Calculated properties

| compound | symmetry | case | functional | remark | result |
|---|---|---|---|---|---|
| cubic BAs | F-43m | Cl on As's site, charge +2, no free-carrier scattering, 1e20 defects/cm³ | HSE06 (partly with r²SCAN force constants) + T-matrix and Boltzmann transport | the same calculation in r2SCAN missed its lab check on dopants that give free carriers; from a small supercell, whose images affect the defect strongly; rough, as an atom is too loosely held to be harmonic | average defect scattering rate of 1.5 THz phonons from the force-constant difference alone 61 ns⁻¹; average defect scattering rate of 2 THz phonons from the force-constant difference alone 80 ns⁻¹; average defect scattering rate of 3 THz phonons from the force-constant difference alone 100 ns⁻¹; average defect scattering rate of 4 THz phonons from the force-constant difference alone 37 ns⁻¹; average defect scattering rate of 6 THz phonons from the force-constant difference alone 60 ns⁻¹; average defect scattering rate of 8 THz phonons from the force-constant difference alone 71 ns⁻¹ |
| amorphous In-Ga-Zn-O (In:Ga:Zn = 1:4:1) | - | O atom (bonded to 3 Ga; 2.81 Å from the defect) at an O vacancy (charge +2; the missing O was bonded to 2 Ga and 1 Zn; nearest metals Ga at 1.9 Å, Zn at 2.1 Å, Ga at 2.6 Å, Ga at 3.4 Å and Ga at 3.4 Å) | HSE06 on r²SCAN geometries | such values missed their lab check; a learned potential made the glass; includes a lasting rearrangement of the glass | ¹⁷O quadrupolar coupling constant C_Q 6.08 MHz |
| alpha-Al2O3 | R-3c | Co on the Al site, M_tot = 3 μ_B at q = -1, M_tot = 2 μ_B at q = -2 | DD-r²SCAN | such values missed their lab check | Franck–Condon relaxation energy in charge state -1 after a vertical transition from charge state -2 1.19 eV; mean number of phonons emitted (Huang–Rhys factor) on relaxing in charge state -1 from the charge -2 geometry 14; energy of the effective phonon mode at charge -1, 1D configuration coordinate for the -1/-2 transition 75 meV; Franck–Condon relaxation energy in charge state -2 after a vertical transition from charge state -1 1.14 eV; mean number of phonons emitted (Huang–Rhys factor) on relaxing in charge state -2 from the charge -1 geometry 14; energy of the effective phonon mode at charge -2, 1D configuration coordinate for the -1/-2 transition 71 meV |
| bare β-Ga2O3(010) | - | ordered monolayer of the thiol C4H10S (R-SH → RS* + H*, R = butyl, H* on a surface anion), 2.91 molecules per nm², 2 per cell | BEEF-vdW on rev-vdW-DF2 geometries | this kind of calculation missed its lab check; such changes were mostly too negative | surface-dipole contribution to the work function change on coating (vacuum-level step, no band bending) -1.08 eV |